DFT results

Formula; Case; Functional; Remark; Result
reaction Ti(N(CH3)2)2Cl2* → Ti(N(CH3)2)Cl2* + N(CH3)2* on Al-terminated Al3Ti(110) precovered with 2.9 N(CH3)2 per nm²; cell cross-section 1.4 nm^2; r²SCAN+rVV10//rev-vdW-DF2; "the same calculation in rev-vdW-DF2 missed its lab check on clean surfaces' barriers; may include the slab's own magnetism; the layer rearranges into a higher form than its reference, and a lower one may exist"; "transition-state energy referenced to the vapour-phase reactant 0.22 eV; difference in gas-referenced transition-state energy between the covered and clean surfaces (covered − clean) 1.83 eV"
formation of N(CH3)2* and NH2* from (CH3)2NNH2* on molybdenum (110) precovered with CH2CHCH2 at an areal density of 2.7 × 10¹⁴ cm⁻²; cell cross-section 1.12 nm^2; rev-vdW-DF2; "this method missed its lab check on clean surfaces' barriers; the layer rearranges into a higher form than its reference, and a lower one may exist; any barrier to entering the layer is left out"; transition-state energy referenced to the vapour-phase reactant -0.62 eV